{"compound": "RbCu4S3", "space_group": "P4/mmm", "system": "neutral Cu interstitial, 32-atom cell", "method": "DFT-PBEsol", "remark": "doubtful", "average DOS within approximately ±0.4 eV of the Fermi level [states/eV per atom]": 0.337}
{"compound": "Si5Ge4Sn", "space_group": "R3m", "system": "Sb substituting for Ge (next to 4 Si), 25% Sb", "method": "DFT-PBEsol", "average DOS within approximately ±0.4 eV of the Fermi level [states/eV per atom]": 0.350}
{"compound": "La2NP", "space_group": "R-3m", "system": "O substituting for N, under +1% of biaxial strain in the (0001) plane ({111} on the underlying cubic axes), 1 in 7", "method": "DFT-r2SCAN", "average DOS within approximately ±0.4 eV of the Fermi level [states/eV per atom]": 0.120}
{"compound": "titanium carbide", "space_group": "I4/mmm", "method": "DFT-r2SCAN", "average DOS within approximately ±0.4 eV of the Fermi level [states/eV per atom]": 0.135}
{"compound": "Mg6GaSb", "space_group": "Pmm2", "system": "neutral Mg vacancy (site 4 of 4), 32-atom cell", "method": "DFT-r2SCAN", "average DOS within approximately ±0.4 eV of the Fermi level [states/eV per atom]": 0.417}
{"compound": "KBa2Nb3O9", "space_group": "P-3m1", "method": "DFT-PBEsol", "average DOS within approximately ±0.4 eV of the Fermi level [states/eV per atom]": 0.204}
{"compound": "TaSiC2", "space_group": "P3m1", "method": "DFT-PBE", "average DOS within approximately ±0.4 eV of the Fermi level [states/eV per atom]": 0.300}
{"compound": "Pt2AgZn", "space_group": "Pmmm", "system": "point defect Pt_{Zn}[0], under +1% of biaxial strain in the (100) plane ({100} on the underlying tetragonal axes), 32-atom cell", "method": "DFT-PBE", "average DOS within approximately ±0.4 eV of the Fermi level [states/eV per atom]": 0.438}
{"compound": "LiMg2Ag3", "space_group": "P-3m1", "method": "DFT-PBEsol", "average DOS within approximately ±0.4 eV of the Fermi level [states/eV per atom]": 0.319}
{"compound": "Ga3BP3Sb", "space_group": "Pmm2", "method": "optB88-vdW", "average DOS within approximately ±0.4 eV of the Fermi level [states/eV per atom]": 0.064}
{"compound": "Be3MnCoZn3", "space_group": "P-4m2", "method": "DFT (LDA)", "average DOS within approximately ±0.4 eV of the Fermi level [states/eV per atom]": 0.503, "spin polarization P close to the Fermi level [%]": 5.72, "highest spin moment of any atom [Bohr magnetons]": 1.611}
{"compound": "Bi2Te3-type indium(III) telluride", "system": "point defect Bi_{Te} (6-fold site), 16.7% Bi", "method": "PBE+D3(BJ)", "average DOS within approximately ±0.4 eV of the Fermi level [states/eV per atom]": 0.421}
{"compound": "TaMoN2", "space_group": "P-6m2", "system": "Nb substituting for Ta, 1 in 9", "method": "DFT-PBEsol", "average DOS within approximately ±0.4 eV of the Fermi level [states/eV per atom]": 0.423}
{"compound": "rock-salt titanium nitride", "system": "point defect Cl_{N}, 1 in 16", "method": "DFT (LDA)", "average DOS within approximately ±0.4 eV of the Fermi level [states/eV per atom]": 0.396}
{"compound": "CoCuAl3", "space_group": "P3m1", "method": "DFT-PBE", "average DOS within approximately ±0.4 eV of the Fermi level [states/eV per atom]": 0.315}
{"compound": "In2Ga2P3Bi", "space_group": "Cm", "system": "point defect Sn_{In} (next to 4 P), 25% Sn", "method": "DFT-PBE", "average DOS within approximately ±0.4 eV of the Fermi level [states/eV per atom]": 0.205}
{"compound": "HfTi2N3", "space_group": "P-3m1", "system": "neutral N vacancy (next to 3 Hf and 3 Ti), 24-atom cell", "method": "LAK", "average DOS within approximately ±0.4 eV of the Fermi level [states/eV per atom]": 0.404}
{"compound": "ThGeTe", "space_group": "I4/mmm", "system": "point defect Cl_{Te}, 1 in 10", "method": "r2SCAN+SOC", "remark": "doubtful", "average DOS within approximately ±0.4 eV of the Fermi level [states/eV per atom]": 0.234}
{"compound": "Co2Ni2AlIn3", "space_group": "I4mm", "method": "DFT-r2SCAN", "average DOS within approximately ±0.4 eV of the Fermi level [states/eV per atom]": 0.426, "spin polarization P close to the Fermi level [%]": -11.71, "highest spin moment of any atom [Bohr magnetons]": 1.077}
{"compound": "TiTaSi2", "space_group": "R-3m", "system": "point defect V_{Si}[0], 28-atom cell", "method": "DFT-PBE", "average DOS within approximately ±0.4 eV of the Fermi level [states/eV per atom]": 0.504}
{"compound": "Hf2GaSb3", "space_group": "P-4m2", "method": "DFT-PBE", "average DOS within approximately ±0.4 eV of the Fermi level [states/eV per atom]": 0.380}
{"compound": "NbWSe4", "space_group": "P-6m2", "method": "DFT-r2SCAN", "average DOS within approximately ±0.4 eV of the Fermi level [states/eV per atom]": 0.377}
{"compound": "SrAlGe", "space_group": "P-6m2", "system": "point defect V_{Sr}[0], 24-atom cell", "method": "SCAN", "average DOS within approximately ±0.4 eV of the Fermi level [states/eV per atom]": 0.284}
{"compound": "Ru3Pt", "space_group": "Pm-3m", "method": "DFT-PBEsol", "average DOS within approximately ±0.4 eV of the Fermi level [states/eV per atom]": 1.023}
{"compound": "Nb2W2CN3", "space_group": "Pm", "method": "DFT-r2SCAN", "average DOS within approximately ±0.4 eV of the Fermi level [states/eV per atom]": 0.218}
{"compound": "Ag3Sb", "space_group": "Pmmn", "system": "Si substituting for Sb, under +1% of biaxial strain in the (010) plane, 12.5% Si", "method": "DFT-PBE", "average DOS within approximately ±0.4 eV of the Fermi level [states/eV per atom]": 0.271}
{"compound": "NbTi3O8", "space_group": "Pmm2", "system": "point defect V_{O}[0] (site 2 of 6), 24-atom cell", "method": "DFT-PBE", "average DOS within approximately ±0.4 eV of the Fermi level [states/eV per atom]": 0.383}
{"compound": "NbSi3C4", "space_group": "R3m", "system": "point defect V_{Si}[0] (site 1 of 3), 32-atom cell", "method": "DFT-r2SCAN", "remark": "doubtful: the average over energy may be far from the value at the Fermi level itself, and can even change the other way", "average DOS within approximately ±0.4 eV of the Fermi level [states/eV per atom]": 0.319}
{"compound": "ordered Zr0.5Ti0.5N", "space_group": "R-3m", "method": "RPBE", "average DOS within approximately ±0.4 eV of the Fermi level [states/eV per atom]": 0.381}
{"compound": "Ru2Ir2CuAl3", "space_group": "I-4m2", "system": "point defect Ge_{Al} (site 2 of 2), 16.7% Ge", "method": "WC", "remark": "doubtful", "average DOS within approximately ±0.4 eV of the Fermi level [states/eV per atom]": 0.660}
{"compound": "CdSnSb2", "space_group": "R3m", "system": "point defect Se_{Sb} (next to 1 Cd and 3 Sn), 1 in 14", "method": "DFT-PBE", "average DOS within approximately ±0.4 eV of the Fermi level [states/eV per atom]": 0.311}
{"compound": "MoCo2", "space_group": "Fd-3m", "method": "DFT-r2SCAN", "average DOS within approximately ±0.4 eV of the Fermi level [states/eV per atom]": 1.029, "spin polarization P close to the Fermi level [%]": -29.78, "highest spin moment of any atom [Bohr magnetons]": 1.913}